Computed values

PBEsol on r2SCAN geometries gives dissolved K in MoC [P-6m2] (rich limits set by the pure elements or spontaneous vacancies, ignoring other compounds) (remark: the same calculation in r2SCAN missed its lab check; this route is in doubt) a Mo-rich equilibrium activation enthalpy of diffusion via V_Mo, with its most stable site as the zero of energy of 7.81 eV and an equilibrium activation energy Q for diffusion via Mo vacancies in the C-rich limit, measured from its lowest-energy site of 7.36 eV.

optB86b-vdW on r2SCAN geometries predicts that W dissolved in trimolybdenum silicide (Mo₃Si) [Pm3̄n, #223] (chemical potentials bounded by the elemental phases or spontaneous vacancy formation, competing compounds not considered) (remark: the same calculation in r2SCAN missed its lab check; this route is in doubt) has a Mo-rich equilibrium activation enthalpy of diffusion via V_Mo, with its most stable site as the zero of energy of 5.20 eV and an equilibrium activation energy Q for diffusion via Mo vacancies in the Si-rich limit, measured from its lowest-energy site of 4.79 eV.

PBEsol on r2SCAN geometries predicts that Zr dissolved in molybdenum monophosphide (MoP) [P6̄m2, #187] (chemical potentials bounded by the elemental phases or spontaneous vacancy formation, competing compounds not considered) (remark: the same calculation in r2SCAN missed its lab check; this route is in doubt) has a Mo-rich equilibrium activation enthalpy of diffusion via V_Mo, with its most stable site as the zero of energy of 6.52 eV and an equilibrium activation energy Q for diffusion via Mo vacancies in the P-rich limit, measured from its lowest-energy site of 5.00 eV.